First-principles data

At the MACE-MPA-0 (machine-learned potential) level, a neutral Bi-on-In antisite (site 3 of 3) in AuInBi (space group P3m1) (36-atom cell, from the pure elements) shows a defect formation energy of 0.34 eV.
According to DFT (PBEsol), In₂Ga₂SeTe₃ (space group Cm, #8) has a cell length a of 7.211 Å, a length of lattice vector b of 4.191 Å, a lattice parameter c of 13.76 Å, a ρ of 6.743 g/cm³, a mean nearest-neighbour distance of 2.901 Å and an average nearest-neighbor distance around Se (CN = 6) of 2.852 Å.
According to r2SCAN meta-GGA, Cu₈Au (space group Immm, #71) has a density of electronic states g(E) within roughly 0.4 eV on either side of the Fermi level of 0.277 states/eV per atom.
At the DFT (PBEsol) level, a neutral vacancy on the iridium sublattice in Ir₂AuZn₄ (space group Cmmm, #65) (28-atom cell, from the pure elements) shows a defect formation energy of 1.15 eV.
According to DFT (PBEsol), the (100) surface of Sc2Pd2Ga (space group Immm) (4.3 Å film) has a work function of 4.16 eV.
According to DFT (PBEsol), a tantalum substitutional on zinc in chalcopyrite ZnSnAs₂ (space group I4̄2d, #122) (1 in 8) (remark: doubtful: the moment doesn't fit the electron count, so bands are partly filled on this k-mesh) has a M_tot per cell of 1.667 Bohr magnetons and a highest spin magnetic moment among all atomic sites of 0.587 Bohr magnetons.
At the DFT (PBEsol) level, a neutral interstitial carbon atom in Ru₂CoAl₃ (space group P4/nmm, #129) (24-atom cell, from the pure elements) (remark: doubtful) shows a defect formation energy of 1.55 eV.
According to r2SCAN meta-GGA, Sc₃Ir₂Zn (space group P4/mmm, #123) has an average volume per atom of 17.2 Å3/atom.